First-principles data

crystal & system & theory & remark & result \\
\hline
methylated amorphous SiO$_{2}$ with 2.8 Si-CH$_{3}$/nm² and 1.4 OH/nm² (model of SiOCH) & reaction pyrrole → NC4H4* + H* (by N-H scission, opening one of the surface's Si-O bonds), 10 Pa gas pressure, 1.45 nm² cell & transition-state theory on ωB97M-V//r2SCAN+rVV10 & r2SCAN+rVV10 missed its lab check on sticking probabilities; one patch of a glass that a learned potential made; the slab may have a lower form; with estimated vibrations & log10 of the rate constant of the reaction from the adsorbed state in s⁻¹ (250 °C) -8.6 \\
bare Cu(111) & reaction HfCp(NMe2)3 → Hf(C5H5)(NMe2)2* + NMe2* (HfCp(NMe2)3 = (cyclopentadienyl)tris(dimethylamido)hafnium) at a full inhibitor layer of iodoethane (bound by EtI → C2H5* + I*; 2.7 per nm²), 1.48 nm² cell, gas at 10 Pa & transition-state theory on optB88-vdW//r2SCAN+rVV10 & not checked against measurements; a structure isn't fully relaxed; from a constrained structure, not a true saddle; the inhibitors move aside, over an unknown barrier; with estimated vibrations & log10 of the rate constant of the reaction from the adsorbed state in s⁻¹ (250 °C) -9.4 \\
bare Ru(0001) & reaction [C5H6O2]H* + Ti(NMe2)4 → [C5H6O2]Ti(NMe2)3* + HNMe2 (Ti(NMe2)4 = tetrakis(dimethylamido)titanium) at a full inhibitor layer of acetylacetone (enol) (bound by Hacac → C5H7O2* + ½ H2; 2.5 per nm²), less one molecule per cell,, 1.57 nm² cell, gas at 10 Pa & transition-state theory on optB88-vdW//r2SCAN+rVV10 & not checked against measurements; with estimated vibrations & log10 of the rate constant of the reaction from the adsorbed state in s⁻¹ (250 °C) 10.4; log10 of the reverse rate constant in s⁻¹ (250 °C) 9.0; log10 of the reaction probability per collision (250 °C) -0.1 \\
NH$_{2}$/NH-terminated amorphous Si$_{3}$N$_{4}$ (4.3 NH$_{2}$/nm², 4.3 NH/nm²) & reaction [C5H9O2]* + HfCl4 → Cl* + [C5H9O2]HfCl3 at a full inhibitor layer of pivalic acid (bound by tBuCOOH + NH2* → C5H9O2* + NH3; 3.4 per nm²), less one molecule per cell,, 10 Pa gas pressure, 1.16 nm² cell & transition-state theory on HSE06-D3(BJ)//r2SCAN+rVV10 & not checked against measurements; an unconfirmed saddle; its edge-sharing tetrahedra may be unusually reactive; one patch of a glass that a learned potential made; the slab has a lower form; with estimated vibrations & log10 of the rate constant of the reaction from the adsorbed state in s⁻¹ (250 °C) -6.3 \\
clean (110) surface of tungsten & reaction Mo(NtBu)2(NMe2)2 → Mo(NtBu)(NMe2)2* + NtBu* (Mo(NtBu)2(NMe2)2 = bis(tert-butylimido)bis(dimethylamido)molybdenum) at a full inhibitor layer of trimethoxy(propyl)silane (bound by Si(nPr)(OMe)3 → SiC5H13O2* + CH2O* + ½ H2; 2.0 per nm²), 10 Pa gas pressure, 1.48 nm² cell & transition-state theory on optB88-vdW//r2SCAN+rVV10 & not checked against measurements; from a constrained structure, not a true saddle; its electronic state is in doubt; with estimated vibrations & log10 of the rate constant of the reaction from the adsorbed state in s⁻¹ (250 °C) -70.6 \\
clean TiN (100) facet & reaction [C2H3O2]* + Ru(EtCp)2 → EtCp* + [C2H3O2]Ru(EtCp)* (Ru(EtCp)2 = bis(ethylcyclopentadienyl)ruthenium) at a full inhibitor layer of acetic acid (bound by AcOH → C2H3O2* + ½ H2; 5.6 per nm²), 10 Pa gas pressure, 1.78 nm² cell & transition-state theory on optB88-vdW//r2SCAN+rVV10 & not checked against measurements; from a constrained structure, not a true saddle; with estimated vibrations & log10 of the rate constant of the reaction from the adsorbed state in s⁻¹ (250 °C) -33.7 \\
amorphous WO$_{3}$ with an OH density of 4.1 nm⁻², as a model of native W oxide & reaction Hf(OiPr)4 → Hf(OiPr)3* + OiPr* (Hf(OiPr)4 = tetraisopropoxohafnium), 10 Pa gas pressure, 1.46 nm² cell & transition-state theory on rev-vdW-DF2//r2SCAN+rVV10 & this method missed its lab check on sticking probabilities; one patch of a glass that a learned potential made; with estimated vibrations & log10 of the rate constant of the reaction from the adsorbed state in s⁻¹ (250 °C) 5.8 \\
hydroxylated m-ZrO$_{2}$($\bar{1}$11) with 4.5 bridging OH/nm² & reaction O-H* + Ru(EtCp)2 → O-Ru(EtCp)* + EtCpH (Ru(EtCp)2 = bis(ethylcyclopentadienyl)ruthenium) at a full inhibitor layer of butanal (bound by butanal + H* → C4H9O*; 3.0 per nm²), 10 Pa gas pressure, 1.33 nm² cell & transition-state theory on ωB97M-V//r2SCAN+rVV10 & not checked against measurements; from a constrained structure, not a true saddle; with estimated vibrations & log10 of the rate constant of the reaction from the adsorbed state in s⁻¹ (250 °C) -28.3 \\